| compound | case | method | remark | result |
|---|---|---|---|---|
| amorphous InGaZnO4 of low density (5.24 g/cm³) | Ga atom (bonded to 4 O; 1.90 Å from the defect) at an O vacancy (charge +2; the missing O was bonded to 1 In and 2 Ga; nearest metals Ga at 1.9 Å, Ga at 2.0 Å, In at 2.6 Å, In at 3.0 Å and Zn at 3.5 Å) | HSE06 on r²SCAN geometries | such values missed their lab check; a learned potential made the glass | C_Q (e²qQ/h) of ⁷¹Ga 25.3 MHz |
| amorphous indium gallium oxide with an atomic In:Ga ratio of 1:2 | Ga atom (bonded to 5 O at 1.85 to 2.16 Å), defect-free, melt-quenched sample 1 | DFT-r2SCAN | such values missed their lab check; a learned potential made the glass; the sign means little, as η is near 1 | C_Q (e²qQ/h) of ⁷¹Ga -14.6 MHz; quadrupolar asymmetry parameter ηQ 0.90 |
| amorphous In-Ga-Zn-O (In:Ga:Zn = 3:1:1) | Ga atom (bonded to 5 O; 3.23 Å from the defect) at an O vacancy holding one H (charge -1; as H on metal; the missing O was bonded to 2 In and 2 Zn; nearest metals Ga at 1.6 Å, In at 1.6 Å, Zn at 2.1 Å, Ga at 3.2 Å and Zn at 3.4 Å) | LAK on r²SCAN geometries | such values missed their lab check; a learned potential made the glass; it may ionize in a larger cell; metals trap two of the electrons, and in HSE06 such forms are almost never as stable as charge +1 | C_Q (e²qQ/h) of ⁷¹Ga -15.8 MHz |
| amorphous In-Ga-Zn-O (In:Ga:Zn = 5:1:3) | Ga atom (bonded to 4 O; 3.35 Å from the defect) at an O vacancy holding one H (charge +1; as H on metal; the missing O was bonded to 1 Ga and 2 Zn; nearest metals Ga at 1.9 Å, Zn at 2.0 Å, Zn at 2.3 Å, In at 3.0 Å and Ga at 3.4 Å) | HSE06 on r²SCAN geometries | such values missed their lab check; a learned potential made the glass | C_Q (e²qQ/h) of ⁷¹Ga 19.2 MHz |
| amorphous In-Ga-Zn-O (In:Ga:Zn = 2:1:1) | Ga atom (bonded to 4 O; 3.65 Å from the defect) at interstitial H (charge -1; as a hydroxyl; nearest metals In at 2.8 Å, In at 2.8 Å, In at 2.9 Å, In at 3.0 Å and In at 3.1 Å) | HSE06 on r²SCAN geometries | such values missed their lab check; a learned potential made the glass; it may ionize in a larger cell; metals trap two of the electrons, and in HSE06 such forms are almost never as stable as charge +1; includes a lasting rearrangement of the glass | C_Q (e²qQ/h) of ⁷¹Ga -12.3 MHz |
| glassy Ga2O3 | Ga atom (with a share of the trapped electrons; neighbours O at 1.85, 1.92 and 1.97 Å; nearest metal Ga at 2.41 Å; 2.47 Å from the defect) at interstitial H (charge -1; as a hydroxyl; nearest metals Ga at 2.4 Å, Ga at 2.5 Å, Ga at 2.5 Å, Ga at 2.6 Å and Ga at 2.9 Å) | LAK on r²SCAN geometries | such values missed their lab check; a learned potential made the glass; metals trap two of the electrons, and in HSE06 such forms are almost never as stable as charge +1 | C_Q (e²qQ/h) of ⁷¹Ga -31.7 MHz; quadrupolar asymmetry parameter ηQ 0.68 |
| amorphous In-Ga-Zn oxide (In:Ga:Zn = 3:1:2) | Ga atom (bonded to 4 O at 1.82 to 1.87 Å) (the higher in coupling of 2 such), defect-free, quenched sample 1 | LAK on r²SCAN geometries | such values missed their lab check; a learned potential made the glass | C_Q (e²qQ/h) of ⁷¹Ga 15.7 MHz |
| amorphous In-Ga-Zn oxide (In:Ga:Zn = 1:1:2) | Ga atom (bonded to 4 O; 3.83 Å from the defect) at interstitial H (charge +1; as a hydroxyl; nearest metals Zn at 2.3 Å, Zn at 2.6 Å, Zn at 2.6 Å, In at 2.7 Å and In at 2.8 Å) | DFT-r2SCAN | such values missed their lab check; a learned potential made the glass | C_Q (e²qQ/h) of ⁷¹Ga 13.5 MHz; quadrupolar asymmetry parameter ηQ 0.55 |
| amorphous In-Ga-Zn-O (In:Ga:Zn = 4:2:3) | Ga atom (bonded to 4 O; 3.45 Å from the defect) at an O vacancy (charge 0; the missing O was bonded to 1 In, 1 Ga and 1 Zn; nearest metals Ga at 1.5 Å, Zn at 1.6 Å, In at 2.1 Å, In at 3.2 Å and In at 3.4 Å) | HSE06 on r²SCAN geometries | such values missed their lab check; a learned potential made the glass; the sign means little, as η is near 1 | C_Q (e²qQ/h) of ⁷¹Ga -9.1 MHz |
| amorphous In-Ga oxide (In:Ga = 3:1) | Ga atom (neighbours O at 1.87, 1.89 and 1.89 Å; H at 1.53 Å; nearest metal In at 3.00 Å; 1.53 Å from the defect) at interstitial H (charge -1; as H on metal; nearest metals Ga at 1.5 Å, In at 2.3 Å, In at 2.5 Å, In at 3.3 Å and Ga at 3.4 Å) | HSE06 on r²SCAN geometries | such values missed their lab check; a learned potential made the glass; usually not the lowest form at this charge; includes a lasting rearrangement of the glass | C_Q (e²qQ/h) of ⁷¹Ga -19.6 MHz; quadrupolar asymmetry parameter ηQ 0.75 |
| amorphous In-Ga-Zn oxide (In:Ga:Zn = 1:3:6) | Ga atom (bonded to 4 O; 2.78 Å from the defect) at interstitial H (charge +1; as a hydroxyl; nearest metals Zn at 2.5 Å, Zn at 2.7 Å, In at 2.7 Å, Zn at 2.7 Å and Ga at 2.8 Å) | DFT-r2SCAN | such values missed their lab check; a learned potential made the glass; includes a lasting rearrangement of the glass | C_Q (e²qQ/h) of ⁷¹Ga 21.6 MHz; quadrupolar asymmetry parameter ηQ 0.84 |
| amorphous gallium zinc oxide with an atomic Ga:Zn ratio of 2:1 | Ga atom (bonded to 4 O; 2.01 Å from the defect) at an O vacancy (charge +2; the missing O was bonded to 3 Ga; nearest metals Ga at 2.0 Å, Ga at 2.2 Å, Ga at 2.4 Å, Zn at 3.1 Å and Ga at 3.1 Å) | HSE06 on r²SCAN geometries | such values missed their lab check; a learned potential made the glass; the sign means little, as η is near 1 | C_Q (e²qQ/h) of ⁷¹Ga -13.4 MHz |